| formula | symmetry | case | theory | remark | result |
|---|---|---|---|---|---|
| rock-salt BaO | - | V_O⁰ center, q=0 | CCSD(T) embedded in RPA+ | HSE06's own value at that k-point differs by 0.33 eV from that with the cell's usual sampling, so the defect's levels disperse or its state differs; this method missed its lab check | ΔE_f referenced to half a gas-phase O2 molecule 6.62 eV |
| monoclinic Zn2Ge2AsP3 | C2 | (11-1) slab, ZnGeP2-terminated, with ZnGeAsP beneath, from the bulk band edges | hybrid DFT (HSE06) | - | EA 3.71 eV |
| VP2O7 | P21 | (001) surface, ending in O (out of PO2) over PO (out of PO2) and O, from the bulk band edges | hybrid DFT (HSE06) | - | EA 7.53 eV |
| monoclinic Ag4HgGe2S7 | Cc | Sr_Ag center, Wyckoff position 4a at (0, 0.11, 0), chemical potentials most favourable to the defect | r2SCAN with HSE06 band edges | - | formation energy with the Fermi level at midgap 0.62 eV |
| luzonite-type InGa3N4 | - | Ga_In center, assuming phase equilibrium with the bulk decomposition products | r2SCAN with HSE06 band edges | Its formation energy is below zero at every Fermi level, so either the crystal takes up this defect in bulk, or a competing phase that would limit it isn't listed | formation energy (charge 0, Fermi level at VBM) -0.35 eV |
| monoclinic CdSO4·H2O | P21/c | F_O center, crystallographic site 4e, x/a = 0.28, y/b = 0.1, z/c = 0.23 | r2SCAN with HSE06 band edges | - | (+/-) thermodynamic transition level above the valence band edge 3.89 eV; (+/-) thermodynamic transition level below the conduction band edge 1.74 eV |
| trigonal LiInMo3O8 | P3m1 | - | r2SCAN with HSE06 band edges | only lower bounds | p-type limit of E_F − E_V 0.41 eV; n-type pinning energy below the conduction band minimum 0.09 eV |
| MgHgSe2 | P-4m2 | Li on Mg's site | DD-RSH-CAM | - | (+/-) thermodynamic transition level above the valence band edge 0.66 eV; (+/-) thermodynamic transition level below the conduction band edge 1.33 eV |
| tetragonal LiGeBO4 | I-4 | Be_B center, in the growth limit that most favours this defect | r2SCAN with HSE06 band edges | further charges may be stable | formation energy (charge 0, Fermi level at VBM) 2.43 eV; formation energy (charge -1, Fermi level at VBM) 4.13 eV |
| triclinic C12H36AgBiI12N4 | P-1 | (001) slab, I-terminated, with I and H beneath | r2SCAN+rVV10 | - | energy per unit area to cleave the crystal 21.6 meV/Å^2; directionally averaged tensile surface stress 0.1 N/m |
| rhombohedral Fe3AlC | R-3m | (10-11) slab, Fe2C-terminated, with FeAl beneath and, on the other side, FeAl-terminated, with Fe2C beneath | DFT (r2SCAN) | - | average surface energy of the two slab faces 1.98 J/m^2; average tensile surface stress (τ_11 + τ_22)/2 1.6 N/m |
| ScMnFe | Imma | (101) surface, ending in MnFe2 over Sc | DFT (r2SCAN) | - | workfunction 4.21 eV |